DFT results

With r2SCAN on HSE06 geometries, we obtain for a substitutional strontium impurity at the hafnium site (SrHf) in baddeleyite-type HfO2 (charge -1, spin 1/2, about C1 symmetry, nucleus: Sr with 7 O at 2.28 to 2.48 Å, part of the defect, 2.38 Å from the atom with the most spin) (remark: this charge is never the stable one) a ⁸⁷Sr quadrupolar coupling constant CQ of 78.5 MHz and a spin density integrated over the atom's Voronoi cell of 0.017 electrons.